Computed values

Task: estimate the r2SCAN result for Pca2_1 Hf₀.₅Zr₀.₅O₂:(La,Gd) with 3.12% La and 3.12% Gd on the cation sublattice and 1.56% charge-compensating V_O on the O sublattice (zero stress, single Hf₁₅Zr₁₅LaGdO₆₃ SQS, single domain, axis 1 ∥ long axis, axis 3 ∥ P (fluorite reference)) (remark: not checked against measurements).
Answer: piezoelectric strain coefficient d33 -2.1 pm/V, piezoelectric strain coefficient d31 -3.0 pm/V, piezoelectric strain coefficient d32 -3.0 pm/V, piezoelectric strain coefficient d15 -3.4 pm/V, piezoelectric strain coefficient d24 7.4 pm/V and thin-film piezoelectric coefficient d33,f along c, substrate-clamped -3.95 pm/V

Q: What does PBEsol + harmonic transition-state theory on rescaled r2SCAN geometries and vibrations give for a single Cl atom inserted into amorphous Ta₃₆Si₁₄N₅₀ (averaged over cells, tunneling neglected) (remark: not checked against measurements; a most stable site has a host atom moved to another place, and a lower one may have been missed; the glass itself settled at a site, which makes this unsure; leaves out a cell with no converged saddle; for H in metallic glasses such barriers are mostly above the measured ones; a learned potential made the glass; may be off by several orders of magnitude)?
A: The log10 diffusivity (m²/s, 25 °C) is -78.5, the log10 diffusivity (m²/s, 100 °C) is -64.1 and the log10 diffusivity (m²/s, 400 °C) is -38.7.

Q: What does r2SCAN+rVV10 give for a single Mo adatom on monolayer h-BN?
A: The nearest-neighbor B distance at the saddle point of the minimum-barrier hop is 3.07 Å, the adatom z coordinate at the saddle point of the easiest hop, with the clean surface's topmost atom at z = 0 is 3.02 Å, the Bader charge at the saddle point for the most favorable hop is 0.07 e and the abs(μ_spin) on the adatom (Hirshfeld, easiest-hop saddle) is 5.71 Bohr magnetons.

Q: What does r2SCAN+rVV10 give for the ligand transfer F* + HCOOH → HCOO* + HF, which hands HCOO to a top Al atom (originally bonded to 3 O and 3 F) on (0001) surface of fluorinated α-Al₂O₃, 15.3 F atoms/nm² (A = 1.37 nm² per surface cell) (remark: not checked against measurements)?
A: The adsorption energy of the unreacted molecule (negative = exothermic) is -0.28 eV.

Q: What does r2SCAN+rVV10 on rescaled rev-vdW-DF2 geometries give for the (112) slab of tetragonal WSi₂ with one I atom substituted at the W site 5.1 Å below its Si-terminated surface (remark: the same calculation in rev-vdW-DF2 missed its lab check on pure metals; metastable, as a structure with a displaced host atom lies lower)?
A: The energy to replace one tungsten atom with iodine, referred to gaseous HI less half a molecule of H₂ and to solid tungsten is 8.16 eV.

Q: What does r2SCAN give for fcc Ir(100) roughened by a compact island of about half a monolayer of its own atoms (A = 118 Å² per surface cell) (remark: not checked against measurements)?
A: The k∥-conserving fraction of electron reflection is 0.32 and the electron interband reflection coefficient is 0.44.

Q: What does PBEsol on rescaled r2SCAN geometries give for a free-standing 0.87 nm diameter [100] nanowire of PtAl in P213 (20 atoms per repeat, as Al10Pt10, 300 K, current along the wire) (remark: not checked against measurements; very sensitive to the Fermi level)?
A: The ballistic conductance is 2.30 G₀, the conductance per unit cross-section in the ballistic limit is 0.301 ×10¹⁵ S/m², the specific ballistic conductance (G/A) divided by its bulk value is 1.44 and the ratio of electrical conductivity to that of the bulk for a common constant relaxation time is 0.795.

Task: estimate the LDA result for polar o-HfO₂ with 3.12% of the cations replaced by Ba and 1.56% of the O sites left vacant as compensation (in-plane lattice fixed to the polar phase's (001) plane at 0% biaxial strain, most stable orientation of this phase, one Hf₃₁BaO₆₃ special quasirandom structure) (remark: not checked against measurements).
Answer: relative energy with respect to the ferroelectric Pca2_1 film 0.0 meV per formula unit

Task: estimate the rev-vdW-DF2//r2SCAN+rVV10 result for the reaction C2H5O* → C2H4 + O* + H* at a full inhibitor layer of ethanol (bound by EtOH + OH* → C2H5O* + H2O; 3.4 per nm²) on amorphous WO3 with 4.1 OH per nm² (a model of tungsten's native oxide) (1.46 nm² cell) (remark: r2SCAN+rVV10 missed its lab check on layers' densities and losses; may be too low, as electrons probably enter the slab's coarsely sampled conduction band; one patch of a glass that a learned potential made).
Answer: ΔE_rxn (adsorbed products) 0.69 eV, reaction energy with products at infinite separation 0.97 eV and ΔE_des (gaseous product) 0.27 eV

Q: What does a collision-limit estimate on PBE0-D3(BJ) give for the gas-phase reaction AlBr3 → AlBr2 + Br (remark: not checked against measurements)?
A: The log₁₀ of the upper-bound high-pressure-limit rate coefficient in s⁻¹ at 200 °C is -26.5, the log₁₀ of the upper-bound high-pressure-limit rate coefficient in s⁻¹ at 300 °C is -18.9 and the log₁₀ of the upper-bound high-pressure-limit rate coefficient in s⁻¹ at 400 °C is -13.5.

Task: estimate the B2GP-PLYP-D3(BJ)//ωB97X-D3(BJ) result for the gas-phase dissociative electron attachment e⁻ + TaF3Cl2 → TaF3Cl⁻ + Cl (remark: not checked against measurements).
Answer: 0 K thermochemical limit for the reaction 2.26 eV

Task: estimate the r2SCAN with a full core hole result for an O atom (of a hydroxyl; neighbours In at 2.22 Å (which has 5 O), In at 2.25 Å (6 O), In at 2.30 Å (5 O); H at 0.969 Å; 0.97 Å from the defect) at interstitial H (charge +1; as a hydroxyl; nearest metals In at 2.6 Å, In at 2.7 Å, In at 2.7 Å, Zn at 2.7 Å and Zn at 3.6 Å) in InGaZnO₄ (amorphous, low density, 5.24 g/cm³) (remark: such values missed their lab check; a learned potential made the glass).
Answer: O K-edge absorption onset shift relative to the same atom without the defect 2.14 eV and defect-induced shift of the same atom's O K-edge absorption centroid 0.88 eV

Task: estimate the transition-state theory on ωB97M-V//r2SCAN+rVV10 result for bis(cyclopentadienyl)ruthenium adsorbed on a full inhibitor layer of acetylacetone (enol) (bound by Hacac + NH2* → C5H7O2* + NH3; 3.4 per nm²) on amorphous Si3N4 with 4.3 NH2 and 4.3 NH per nm² (1.16 nm² cell, gas at 10 Pa) (remark: not checked against measurements; one patch of a glass that a learned potential made; the slab has a lower form; with estimated vibrations).
Answer: log10 of the equilibrium site occupancy (fraction of sites) by the intact molecule at 250 °C, neglecting reactions -6.2

Q: What does r2SCAN on r2SCAN+rVV10 geometries give for one Ne atom in amorphous SiO2 with one OH group to six Si (modelled as Si36O75H6) (at one cell's bottleneck, in a ring of 7 Si and 7 O atoms, centred 2.01 Å from the nearest atom of the undisturbed glass, closest contact Ne to H 2.16 Å) (remark: not checked against measurements; the glass is a bond-switching model)?
A: The bottleneck energy of the easiest permeation path through the glass, relative to the permeant in vacuum is 0.59 eV and the diffusion activation energy ED (maximum along the most favourable pathway through the glass, measured from the most stable site) is 0.66 eV.

Task: estimate the B2GP-PLYP-D3(BJ)//ωB97X-D3(BJ) result for the gas-phase dissociative ionization e⁻ + SiCpCl → SiCp + Cl⁺ + 2 e⁻ (remark: not checked against measurements).
Answer: 0 K thermochemical limit for the reaction 17.39 eV

Q: What does r2SCAN with half a core hole give for an O atom (neighbours Ga at 1.84 Å (which has 4 O), Ga at 1.86 Å (4 O), Ga at 2.03 Å (5 O)) in amorphous Ga2O3 (defect-free, quenched sample 1, 1 eV broadening, energy scale calibrated to ZnO's measured peak) (remark: not checked against measurements; a learned potential made the glass)?
A: The O K-edge absorption intensity at the top of peak 1 of 3 (as a cross section) is 1.10 Mb, the maximum cross-section σ_max of O K-edge absorption peak 2 of 3 is 1.03 Mb and the O K-edge absorption cross section at the 3rd of 3 peaks is 0.55 Mb.

Q: What does r2SCAN give for YCo₂Si₂ in I4/mmm (remark: not checked against measurements)?
A: The PDOS_Si-s(EF)/ΣPDOS(EF) is 2 %, the Si p-state weight in the summed PDOS at EF is 16 % and the Si d-orbital share of the PDOS at EF is 1 %.

Task: estimate the B2GP-PLYP-D3(BJ)//ωB97X-D3(BJ) result for the gas-phase dissociative electron attachment e⁻ + CF2=CFCH=CH2 → C2F3 + C2H3⁻ (parent molecule: 1,1,2-trifluoro-1,3-butadiene) (remark: not checked against measurements).
Answer: 0 K thermochemical limit for the reaction 4.75 eV

Q: What does r2SCAN+rVV10 give for a surface O atom (bonded to 2 Ti, and to Mo of the adsorbate; 0.1 Å above the adsorbate-free surface's top heavy atom) beside the adsorbed product of the step MoO2Cl* → MoO2* + Cl* (earlier: MoO2Cl2 dissociates at its bond to Cl) on clean anatase TiO₂(101) surface (0.86 nm⁻² coverage) (remark: the product may have lower forms)?
A: The smallest bonded O–Ti distance is 2.03 Å, the maximum O–Ti bond length is 2.14 Å and the d(O–Mo_ads) is 1.87 Å.

Task: estimate the ωB97M-V/SMD//B3LYP-D4 with 12 explicit outer waters and a learned potential's vibrations result for the aqueous conversion of [WO3(H2SiO4)(H2O)]²⁻ (octahedral, singlet, ligand bound by 2 O, protonated at O ×2) to [WO2(H3SiO4)(OH)3]²⁻ (octahedral, singlet, ligand bound by 1 O, protonated at O ×3) (balanced by liquid water; ligand, in any protonation state: silicate) (remark: not checked against measurements; unsure by about 10 kJ/mol).
Answer: standard-state Gibbs free energy change (25 °C) 15.0 kJ/mol

Q: What does ωB97M-V//ωB97X-D3(BJ) give for the gas-phase electron-impact dissociative ionization BI + e⁻ → I⁺ + B + 2e⁻ (remark: not checked against measurements)?
A: The 0 K thermochemical limit for the reaction is 13.68 eV.

Task: estimate the LAK on r2SCAN geometries result for an O atom (neighbours Ga at 1.85 Å (which has 4 O), Zn at 1.94 Å (5 O), In at 2.10 Å (6 O); H at 2.10 Å; 2.1 Å from the defect) at interstitial H (charge 0; as unbonded H; nearest metals Zn at 2.3 Å, Ga at 2.5 Å, Zn at 2.7 Å, Ga at 2.7 Å and In at 2.7 Å) in amorphous In-Ga-Zn oxide (In:Ga:Zn = 1:2:1) (remark: a learned potential made the glass; this form is never the stable one in HSE06).
Answer: A_iso(¹⁷O) -76.0 MHz, smallest-magnitude ¹⁷O A-tensor principal component -57.0 MHz, oxygen-17 principal hyperfine parameter A of intermediate magnitude -57.0 MHz and largest-magnitude principal value of the ¹⁷O hyperfine tensor -115 MHz

Task: estimate the r2SCAN on r2SCAN+rVV10 geometries result for a C atom (bonded to 3 F and C) of intact adsorbed CF3COOH on amorphous HfO₂ surface with OH at an areal density of 6.7 nm⁻² (0.84 nm⁻² coverage) (remark: one small patch, and a learned potential made the glass; at best metastable, as a reacted form is lower; a bond of the surface opens).
Answer: C Bader charge (ground state) 1.86 e, q_Bader(C) with the core hole (hole charge included) 0.92 e and number of electrons gained by the adsorbate on core-hole formation from Bader analysis, which overestimates the charge transfer 0.21

Q: What does HSE06 (relaxed in HSE06) give for one F atom replacing one O atom in amorphous In-Ga-Zn oxide (In:Ga:Zn atomic ratio 2:1:1) (on O site, pre-defect bond distances to Ga/In/In = 1.87/2.05/2.14 Å) (remark: a learned potential made the glass; not checked against measurements; one site in one model)?
A: The reaction energy Er for occupying the vacant O site from ½F₂ (charge state going from 0 to +1, electron chemical potential at the CBM, negative if downhill) is -3.90 eV and the reaction energy Er for occupying the vacant O site from ½F₂ (charge state going from +2 to +1, electron chemical potential at the CBM, negative if downhill) is -4.98 eV.